Computed values

According to optB88-vdW, GeCl₃ [No. 148] has a formation energy per atom of -1.04 eV per atom.

According to rVV10, VRbOBr₃Cl [No. 1] has a formation energy per atom of -1.67 eV per atom.

At the r²SCAN level, Cd2HgSSe2 [P3m1] shows a formation energy per atom of -0.60 eV per atom.

At the vdW-DF2 level, ZrHfCa₂Sb₄ [No. 10] shows a formation energy per atom of -0.75 eV per atom.

According to r²SCAN, ScZrAl4 [F-43m] has a formation energy per atom of -0.58 eV per atom.

At the PBEsol level, Sr3Sc2O6 [I4/mmm] shows a formation energy per atom of -3.20 eV per atom.

According to WC, TlZnCsF₄ [No. 107] has a formation energy per atom of -2.26 eV per atom.

At the vdW-DF2 level, RbNCO [No. 160] shows a formation energy per atom of -1.20 eV per atom.

At the SevenNet-0+D3(BJ) (machine-learned potential) level, ScNa₃P₂O₈ [No. 12] shows a formation energy per atom of -2.64 eV per atom.

At the PET-MAD-S 1.6 (machine-learned potential) level, Ga₃In₂BAs₆ [No. 25] shows a formation energy per atom of -0.24 eV per atom.

At the optB88-vdW level, NiPtPdSi₃ [No. 160] (remark: doubtful: it includes the strain energy of another functional's geometry) shows a formation energy per atom of -0.29 eV per atom.

At the r²SCAN level, W6Ge2P [P-62m] shows a formation energy per atom of 0.16 eV per atom.

At the MS2 level, MgAl2Se4 [P-42m] (remark: doubtful: it includes the strain energy of another functional's geometry) shows a formation energy per atom of -1.07 eV per atom.

At the PBEsol+D3 level, ZnHg₅MgTe₇ [No. 160] (remark: doubtful: it includes the strain energy of another functional's geometry) shows a formation energy per atom of -0.15 eV per atom.

According to optB86b-vdW, InAgS₂O₈ [No. 12] (remark: doubtful: it includes the strain energy of another functional's geometry) has a formation energy per atom of -1.40 eV per atom.

At the PET-OMat-S (machine-learned potential) level, RhNiCuIn [F-43m] shows a formation energy per atom of -0.12 eV per atom.